First-principles data

Task: estimate the PBEsol result for the (110) MgZrPdZn surface (#216) (13.7 Å film).
Answer: density of states within about 0.2 eV of the Fermi level 0.595 states/eV per atom

Q: What does HSE06 give for Cs₂HfBr₂Cl₃I (#42)?
A: The formation energy is -2.0 eV/atom.

Task: estimate the PET-OMAD-S (machine-learned potential) result for TlCdBr3 (Pnma).
Answer: formation energy -1.0 eV/atom

Q: What does BEEF-vdW give for a sheet of TaSn2SSe5 (Cm) (1 layer) (remark: doubtful)?
A: The work function is 5.5 eV.

Q: What does LDA+SOC give for the (111) CaF2-type UN₂ surface (9.0 Å film)?
A: The calculated smallest direct gap is 0.838 eV.

Q: What does HSE06 give for the (110) surface of Fe2CoGe (F-43m) (8.0 Å film)?
A: The calculated band gap is 0.0 eV.

Task: estimate the r2SCAN+D4 result for an atomically thin sheet of BiSbSe₃ (#31) (1 layer) (remark: doubtful).
Answer: ionization potential 5.4 eV

Task: estimate the PBEsol result for the Sᵢ[0] defect in RaHfS₃ (#38) (30-atom cell, from the pure elements) (remark: doubtful).
Answer: formation energy 2.5 eV

Q: What does HSE06 give for the (110) surface of ScZrN2 (P4/mmm) (6.8 Å film) (remark: doubtful: it includes the strain energy of another functional's geometry)?
A: The surface energy is 1.5 J/m2.

Task: estimate the HSE06 result for the (11-20) surface of LaAlSi2 (P-3m1) (8.3 Å film).
Answer: calculated band gap 0.0 eV

Task: estimate the r2SCAN result for Sc₂Zn₂Sn (#12).
Answer: lattice constant a 4.285 Å, lattice constant b 13.52 Å, lattice constant c 3.312 Å, density 5.876 g/cm³, mean distance to the nearest neighbour 2.686 Å and mean distance from Sn to its 2 nearest neighbours 2.759 Å

Q: What does HSE06+D3(BJ) give for AsP₂S₆ (#162) (remark: doubtful: it includes the strain energy of another functional's geometry)?
A: The formation energy is -0.1 eV/atom.